First-principles data

According to r²SCAN, Mg6AuSb in Amm2, #38 has an enthalpy of formation of -0.20 eV/atom.

At the RPBE level, IrCuGe2 in Pnnm, #58 shows an enthalpy of formation of -0.14 eV/atom.

According to PW91, Ag2CuSn in Pmm2, #25 has an enthalpy of formation of 0.07 eV/atom.

According to PBE+U, Co2RhO4 in Cm has an enthalpy of formation of -1.16 eV/atom.

At the SCAN level, HfCoIrSi2 in Cmme, #67 (remark: doubtful: it includes the strain energy of another functional's geometry) shows an enthalpy of formation of -0.85 eV/atom.

According to GGA-PBE, Cu5Ni in P-6m2, #187 has an enthalpy of formation of 0.01 eV/atom.

At the GGA-PBE level, TaNbC in P3m1, #156 (ordered P3m1 structure with 40% unlike-atom pairs) shows an enthalpy of formation of -0.61 eV/atom.

At the GGA-PBE level, Sc2YAlN4 in Cm, #8 shows an enthalpy of formation of -1.55 eV/atom.

According to MACE-MPA-0 (machine-learned potential), CoFeB in Ima2 has an enthalpy of formation of -0.30 eV/atom.

At the GGA-PBEsol level, GeAs2S2Te2 in I-4m2, #119 shows an enthalpy of formation of 0.05 eV/atom.

According to LDA, TaMoS2Se2 in P-6m2, #187 (remark: doubtful: it includes the strain energy of another functional's geometry) has an enthalpy of formation of -0.92 eV/atom.

According to LDA, Sn4S5Se3 in Pm, #6 (ordered Pm structure with 33% unlike-atom pairs) (remark: doubtful: it includes the strain energy of another functional's geometry) has an enthalpy of formation of -0.44 eV/atom.